DFT results

1. thortveitite-type magnesium diarsenate [C2/m], -1% uniaxial strain parallel to [010]: DFT-r2SCAN optical absorption threshold at 10 per micron 5.472 eV, R(589 nm) 7.750 %, real part of the complex refractive index at 589 nm 1.772, optical extinction coefficient at a wavelength of 589 nm 0.000, real part of the complex refractive index at 193 nm 1.975, optical extinction coefficient at a wavelength of 193 nm 0.417
2. hexagonal strontium nickelate: evGW@r2SCAN optical absorption threshold at 10 per micron 4.497 eV, R(589 nm) 16.22 %, real part of the complex refractive index at 589 nm 2.348, optical extinction coefficient at a wavelength of 589 nm 0.000, real part of the complex refractive index at 193 nm 1.230, optical extinction coefficient at a wavelength of 193 nm 1.600
3. ordered In0.375Ga0.5Al0.125N [Pm]: mBJ optical absorption threshold at 10 per micron 3.574 eV, R(589 nm) 17.52 %, real part of the complex refractive index at 589 nm 2.434, optical extinction coefficient at a wavelength of 589 nm 0.105, real part of the complex refractive index at 193 nm 2.422, optical extinction coefficient at a wavelength of 193 nm 0.902
4. Pb3SeTe2 [I4/mmm]: evGW@r2SCAN optical absorption threshold at 10 per micron 1.555 eV, R(589 nm) 60.11 %, real part of the complex refractive index at 589 nm 6.561, optical extinction coefficient at a wavelength of 589 nm 2.935, real part of the complex refractive index at 193 nm 1.249, optical extinction coefficient at a wavelength of 193 nm 1.186
5. fergusonite lutetium orthoniobate [C2/c], (001) plane strained biaxially by +4.5%: DFT-HSE06 optical absorption threshold at 10 per micron 5.902 eV, R(589 nm) 13.31 %, real part of the complex refractive index at 589 nm 2.149, optical extinction coefficient at a wavelength of 589 nm 0.000, real part of the complex refractive index at 193 nm 3.165, optical extinction coefficient at a wavelength of 193 nm 0.723
6. Sn2MgO3 [Pmn21]: DFT-r2SCAN optical absorption threshold at 10 per micron 2.083 eV, R(589 nm) 25.24 %, real part of the complex refractive index at 589 nm 2.924, optical extinction coefficient at a wavelength of 589 nm 0.497, real part of the complex refractive index at 193 nm 1.742, optical extinction coefficient at a wavelength of 193 nm 1.008
7. FrNa2LiCu2P2 [C2/m]: DFT-PBEsol optical absorption threshold at 10 per micron 1.378 eV, R(589 nm) 34.43 %, real part of the complex refractive index at 589 nm 3.320, optical extinction coefficient at a wavelength of 589 nm 1.261, real part of the complex refractive index at 193 nm 1.210, optical extinction coefficient at a wavelength of 193 nm 1.353
8. double perovskite barium magnesium tungstate: DFT-r2SCAN optical absorption threshold at 10 per micron 3.914 eV, R(589 nm) 15.15 %, real part of the complex refractive index at 589 nm 2.275, optical extinction coefficient at a wavelength of 589 nm 0.000, real part of the complex refractive index at 193 nm 1.566, optical extinction coefficient at a wavelength of 193 nm 0.172
9. CoPS (cobalt phosphosulphide) [Pca2_1]: DFT-PBEsol optical absorption threshold at 10 per micron 1.687 eV, R(589 nm) 56.85 %, real part of the complex refractive index at 589 nm 6.364, real part of the complex refractive index at 193 nm 1.441, optical extinction coefficient at a wavelength of 193 nm 2.239
10. ordered Ba0.5Ca0.5Al2O4 [Pm], (100) plane strained biaxially by -2.25%, remaining dimensions unchanged: EV93 optical absorption threshold at 10 per micron 6.069 eV, R(589 nm) 8.839 %, real part of the complex refractive index at 589 nm 1.846, optical extinction coefficient at a wavelength of 589 nm 0.000, real part of the complex refractive index at 193 nm 2.210, optical extinction coefficient at a wavelength of 193 nm 0.225
11. RbKCdO2 [I4mm], (001) plane strained biaxially by +3%: DFT-HSE06 optical absorption threshold at 10 per micron 4.215 eV, R(589 nm) 7.544 %, real part of the complex refractive index at 589 nm 1.757, optical extinction coefficient at a wavelength of 589 nm 0.000, real part of the complex refractive index at 193 nm 1.577, optical extinction coefficient at a wavelength of 193 nm 1.250
12. TiSHI [R3m]: r2SCAN+D3(BJ) optical absorption threshold at 10 per micron 1.544 eV, R(589 nm) 35.48 %, real part of the complex refractive index at 589 nm 3.859, optical extinction coefficient at a wavelength of 589 nm 0.561, real part of the complex refractive index at 193 nm 1.439, optical extinction coefficient at a wavelength of 193 nm 1.263
13. rhombohedral AgBiSe2 [R-3m], at 1.5 GPa: MN12-L optical absorption threshold at 10 per micron 1.616 eV, R(589 nm) 56.20 %, real part of the complex refractive index at 589 nm 6.375, optical extinction coefficient at a wavelength of 589 nm 1.957, real part of the complex refractive index at 193 nm 1.117, optical extinction coefficient at a wavelength of 193 nm 1.527
14. HfOI2 [R3m], under 1.5 GPa pressure: rev-vdW-DF2 optical absorption threshold at 10 per micron 2.552 eV, R(589 nm) 29.01 %, real part of the complex refractive index at 589 nm 3.328, optical extinction coefficient at a wavelength of 589 nm 0.140, real part of the complex refractive index at 193 nm 2.000, optical extinction coefficient at a wavelength of 193 nm 1.527
15. MgPbP2 [I-42d], under uniaxial strain of +2.4% in the [001] direction, other dimensions fixed: r2SCANh optical absorption threshold at 10 per micron 1.858 eV, R(589 nm) 42.42 %, real part of the complex refractive index at 589 nm 4.292, optical extinction coefficient at a wavelength of 589 nm 1.345, real part of the complex refractive index at 193 nm 1.629, optical extinction coefficient at a wavelength of 193 nm 2.296
16. B6NP5 [Pmm2], (001) plane strained biaxially by -1.5%: TASK optical absorption threshold at 10 per micron 3.832 eV, R(589 nm) 25.28 %, real part of the complex refractive index at 589 nm 3.022, optical extinction coefficient at a wavelength of 589 nm 0.017, real part of the complex refractive index at 193 nm 4.359, optical extinction coefficient at a wavelength of 193 nm 1.780
17. Al2SSeTe [P1], ordered, space group P1, 52% unlike pairs: r2SCAN50 optical absorption threshold at 10 per micron 6.141 eV, R(589 nm) 13.33 %, real part of the complex refractive index at 589 nm 2.150, optical extinction coefficient at a wavelength of 589 nm 0.000, real part of the complex refractive index at 193 nm 3.217, optical extinction coefficient at a wavelength of 193 nm 0.341
18. Sr3Ga3Si2SbO14 [P321], constrained to the Ba3Ga3Si2SbO14 lattice: DFT-HSE06 optical absorption threshold at 10 per micron 5.790 eV, R(589 nm) 6.883 %, real part of the complex refractive index at 589 nm 1.711, optical extinction coefficient at a wavelength of 589 nm 0.000, real part of the complex refractive index at 193 nm 1.902, optical extinction coefficient at a wavelength of 193 nm 0.241
19. SiBr4 (silicon(IV) bromide) [I-43m]: rev-vdW-DF2 optical absorption threshold at 10 per micron 4.476 eV, R(589 nm) 9.652 %, real part of the complex refractive index at 589 nm 1.901, optical extinction coefficient at a wavelength of 589 nm 0.000, real part of the complex refractive index at 193 nm 2.635, optical extinction coefficient at a wavelength of 193 nm 0.599
20. rhombohedral lanthanum aluminium oxide [R-3c], [0001], [11-20] shear strain component = +1.5%: HSE12s optical absorption threshold at 10 per micron 6.455 eV, R(589 nm) 11.37 %, real part of the complex refractive index at 589 nm 2.017, optical extinction coefficient at a wavelength of 589 nm 0.000, real part of the complex refractive index at 193 nm 2.688, optical extinction coefficient at a wavelength of 193 nm 0.117; vs lab value: unstrained LaAlO3 (R-3c): refractive index = 2 (single crystal, at 611 nm)
21. PbS (lead monosulfide) [Cmcm]: r2SCAN+rVV10 optical absorption threshold at 10 per micron 2.009 eV, R(589 nm) 41.99 %, real part of the complex refractive index at 589 nm 4.581, real part of the complex refractive index at 193 nm 1.237, optical extinction coefficient at a wavelength of 193 nm 1.981; vs lab value: PbS (Fm-3m): refractive index = 4.3 (at 632 nm, 298 K)
22. BiNbO4 (bismuth orthoniobate) [C2/c]: DFT-r2SCAN optical absorption threshold at 10 per micron 3.170 eV, R(589 nm) 20.62 %, real part of the complex refractive index at 589 nm 2.663, optical extinction coefficient at a wavelength of 589 nm 0.000, real part of the complex refractive index at 193 nm 2.482, optical extinction coefficient at a wavelength of 193 nm 1.510
23. Ag2MnSeO6 [R3], on the lattice of Ag2MnTeO6: DFT-HSE06 optical absorption threshold at 10 per micron 2.732 eV, R(589 nm) 21.01 %, real part of the complex refractive index at 589 nm 2.692, optical extinction coefficient at a wavelength of 589 nm 0.031, real part of the complex refractive index at 193 nm 1.766, optical extinction coefficient at a wavelength of 193 nm 0.957
24. ordered MgSn0.5Si0.5As2 [I-4], (100) plane strained biaxially by -1%: DFT-r2SCAN optical absorption threshold at 10 per micron 2.217 eV, R(589 nm) 35.47 %, real part of the complex refractive index at 589 nm 3.924, optical extinction coefficient at a wavelength of 589 nm 0.277, real part of the complex refractive index at 193 nm 1.530, optical extinction coefficient at a wavelength of 193 nm 2.350
25. Mg2FeH6 (dimagnesium iron hexahydride) [Fm-3m]: PBE0 optical absorption threshold at 10 per micron 5.820 eV, R(589 nm) 12.05 %, real part of the complex refractive index at 589 nm 2.063, optical extinction coefficient at a wavelength of 589 nm 0.000, real part of the complex refractive index at 193 nm 2.505, optical extinction coefficient at a wavelength of 193 nm 0.082
26. cubic perovskite lead(II) titanate: DFT-HSE06 optical absorption threshold at 10 per micron 4.048 eV, R(589 nm) 19.71 %, real part of the complex refractive index at 589 nm 2.597, optical extinction coefficient at a wavelength of 589 nm 0.000, real part of the complex refractive index at 193 nm 2.601, optical extinction coefficient at a wavelength of 193 nm 1.774; vs lab value: PbTiO3 (P4mm): refractive index = 2.6977 (at 589 nm)
27. BaCdO2 [P4/nmm]: mBJ optical absorption threshold at 10 per micron 3.864 eV, R(589 nm) 11.03 %, real part of the complex refractive index at 589 nm 1.994, optical extinction coefficient at a wavelength of 589 nm 0.000, real part of the complex refractive index at 193 nm 2.321, optical extinction coefficient at a wavelength of 193 nm 0.915
28. Pb2SeS3 [Pmc21]: DFT-HSE06 optical absorption threshold at 10 per micron 1.726 eV, R(589 nm) 35.49 %, real part of the complex refractive index at 589 nm 3.770, optical extinction coefficient at a wavelength of 589 nm 0.789, real part of the complex refractive index at 193 nm 1.456, optical extinction coefficient at a wavelength of 193 nm 2.118
29. BaZrO3 [I4/mcm]: optPBE-vdW optical absorption threshold at 10 per micron 4.064 eV, R(589 nm) 15.36 %, real part of the complex refractive index at 589 nm 2.289, optical extinction coefficient at a wavelength of 589 nm 0.000, real part of the complex refractive index at 193 nm 1.770, optical extinction coefficient at a wavelength of 193 nm 1.569
30. BaNiCl6 [R-3m]: DFT-r2SCAN optical absorption threshold at 10 per micron 0.988 eV, real part of the complex refractive index at 589 nm 1.702, real part of the complex refractive index at 193 nm 1.945, optical extinction coefficient at a wavelength of 193 nm 0.061
31. La2Ti2O5Se2 [I4/mmm], constrained to the La2Hf2O5Se2 lattice: DFT-PBEsol optical absorption threshold at 10 per micron 2.204 eV, R(589 nm) 27.91 %, real part of the complex refractive index at 589 nm 3.193, optical extinction coefficient at a wavelength of 589 nm 0.370, real part of the complex refractive index at 193 nm 2.054, optical extinction coefficient at a wavelength of 193 nm 1.434
32. orthorhombic GeS [Pnma]: rev-vdW-DF2 optical absorption threshold at 10 per micron 1.811 eV, R(589 nm) 45.14 %, real part of the complex refractive index at 589 nm 4.843, real part of the complex refractive index at 193 nm 1.137, optical extinction coefficient at a wavelength of 193 nm 2.566; vs lab value: refractive index = 3.267 (at 589 nm)